{"formula": "Mn5Cr2N2", "sg": "No. 12", "xc": "r²SCAN", "magnetic moment per atom [μB per atom]": 0.00}
{"formula": "RbMgAsS3", "sg": "P21/m", "xc": "r²SCAN+rVV10", "average electron effective mass [m0]": 0.46}